Computed values

DFT-PBEsol predicts that CoFe<sub>4</sub>IrSi<sub>2</sub> in P-4m2 has a DOS near E<sub>F</sub> (about ±0.2 eV) of 0.451 states/eV per atom, a degree of spin polarisation around E<sub>F</sub> of 6.39 %, a G<sub>Hill</sub> of 93.62 GPa, a Young's modulus (Voigt–Reuss–Hill average) of 249.6 GPa, a single-crystal elastic constant C11 of 400.6 GPa and a single-crystal elastic constant C12 of 122.8 GPa.
DFT-r2SCAN gives AuBi<sub>2</sub>Zr<sub>6</sub> in P-62m a DOS near E<sub>F</sub> (about ±0.2 eV) of 0.608 states/eV per atom.
SCAN gives BC<sub>3</sub>V<sub>6</sub> in R3 (using the V<sub>6</sub>C<sub>3</sub>N cell parameters) a DOS near E<sub>F</sub> (about ±0.2 eV) of 0.500 states/eV per atom.
HSEsol gives K<sub>2</sub>O<sub>6</sub>TaZr in Fm-3m (+2.25% equibiaxial strain in (001)) a DOS near E<sub>F</sub> (about ±0.2 eV) of 0.449 states/eV per atom, a total energy per atom referenced to zero strain of 17.34 meV/atom and an average in-plane stress (tensile positive) of 8.719 GPa.